Ba2InGaO5 (space group Cm) / SCAN / directionally averaged hole effective mass (harmonic mean): 3.032 m₀
Ba₃NbFe₂O₉ (space group No. 164), Rh substituting for Fe (Rh_{Fe}), 1 in 4 / r²SCAN / DOS within ~0.4 eV of E_F: 0.155 states/eV per atom / spin polarization P close to the Fermi level: -21.33 % / total magnetic moment per cell: 14.61 μB / max. atomic spin moment m_s: 3.897 μB